Simulation summary

## In2Ga6Se5S3 (P3m1), Cd(Ga) defect (site 2 of 6), dopant: Cd, 5.56%
PBE+D3(BJ) results
remark: doubtful
net spin magnetization integrated over the cell: 0.124 μB
largest on-site spin moment: 0.018 μB

## Ti2SiGe (P-6m2), (0 1 0) slab, thickness t = 3.5 Å
DFT-PBE results
remark: doubtful: it includes the strain energy of another functional's geometry
surface energy γ: 1.47 J/m2

## NbN, (10-10) film, about 10 Å thick
DFT (LDA) results
work function Φ: 3.92 eV

## wurtzite GaAs (P63mc), Fe substituting for Ga, 25% Fe
DFT-PBEsol results
largest on-site spin moment: 2.661 μB

## SnGe2SeTe2 (P3m1), Sb substituting for Se, 1 in 4
PET-OMat-S (machine-learned potential) results
energy of substitution: 1.03 eV

## LaCu2Si2 (I4/mmm), (1 0 0) slab, thickness t = 8.2 Å
DFT-PBEsol results
mean nearest-neighbour distance: 2.500 angstrom
vertical distance between the film's topmost and bottommost nuclei: 6.322 angstrom
shortest interatomic distance: 2.329 angstrom

## Nb3CN2 (P-6m2), N(C)× defect, vs. pure elements, 24 atoms/cell
DFT-PBEsol results
E_f: -2.22 eV

## HfSn3Te2S6, isolated sheet
DFT-PBEsol results
remark: doubtful
mixing energy relative to isostructural HfSn3S8 and HfSn3Te8 sheets: 7.964 meV/atom

## CaBe2CS (P3m1), (11-20) slab, thickness t = 3.4 Å
DFT-PBEsol results
remark: doubtful: it includes the strain energy of another functional's geometry
surface energy γ: 0.71 J/m2

## TiSnO4 (Cmmm)
hybrid DFT (HSE06) results
calculated band gap E_g: 3.33 eV

## CsScBrCl2 (P4/mmm)
DFT-PBE results
atomic volume: 29.5 Å3/atom

## MoTe2, As(Te) defect in a sheet, dopant: As, 7.14%
DFT-PBEsol results
remark: doubtful
net spin magnetization integrated over the cell: 0.494 μB
largest on-site spin moment: 0.038 μB

## LiBiBa6N2 (P-6m2)
DFT-PBEsol results
enthalpy of mixing ΔH_mix from the P63/mmc end members LiBa3N and BiBa3N: 41.96 meV/atom

## TiVO4 (Pc)
DFT-PBEsol results
density of states N(E) averaged over approximately E_F ± 0.4 eV: 0.373 states/eV per atom
degree of spin polarisation around E_F: 82.14 %
largest on-site spin moment: 0.707 μB

## Mo2Te3S (Cm), isolated sheet, 2-layer-thick film
DFT (LDA) results
calculated direct band gap: 0.753 eV

## ZrSnS4 (P2/m), isolated sheet, 2-layer-thick film
hybrid DFT (HSE06) results
calculated band gap E_g: 1.08 eV

## Ti2PtZn (P4mm), (1 1 0) slab, thickness t = 4.6 Å
DFT (LDA) results
work function Φ: 4.56 eV

## ZnSiN2 (P3m1)
DFT-PBE results
a-axis lattice constant: 3.073 angstrom
c: 5.271 angstrom

## tetragonal rutile VO2, (1 0 0) slab, thickness t = 6.9 Å
DFT (LDA) results
remark: doubtful
density of states N(E) averaged over approximately E_F ± 0.2 eV: 0.869 states/eV per atom

## Cs2O (Pnnm), N substituting for O, 1 in 8
DFT (LDA) results
net spin magnetization integrated over the cell: 1 μB
largest on-site spin moment: 0.839 μB

## Ge5SiN8 (I-4), Cu(i)× defect, vs. pure elements, 28 atoms/cell
DFT-PBEsol results
E_f: 5.70 eV

## CoAgAl2 (P4/mmm), (110) surface, 8.1 Å film
DFT-PBE results
density of states N(E) averaged over approximately E_F ± 0.2 eV: 0.488 states/eV per atom
largest on-site spin moment: 0.001 μB

## SrZrBi2 (R-3m), (11-20) slab, thickness t = 6.5 Å
DFT-PBEsol results
surface energy γ: 0.80 J/m2

## InGaAlP3 (P3m1), neutral Al interstitial, 24-atom cell
DFT-PBEsol results
largest displacement of a host atom: 2.258 angstrom